Calculated properties

Y2AsTe [R-3m] by r²SCAN+rVV10 → net magnetization 0.00 Bohr magnetons per atom
LaNiN (lanthanum nickel nitride) [P42/mmc] by r2SCAN → net magnetization 0.00 Bohr magnetons per atom
BiGaTe (bismuth gallium telluride) [R-3m] by r²SCAN+D4 → net magnetization 0.00 Bohr magnetons per atom
RbLuS2 (rubidium lutetium sulfide) [R-3m] by r²SCAN+rVV10 → net magnetization 0.00 Bohr magnetons per atom